Computed values

crystal, symmetry, theory, density [g/cm³], energy above competing phases [meV/atom]
Li2CoSiO4 (lithium cobalt orthosilicate), "Pmn21, #31", r²SCAN+U, 3.38, -31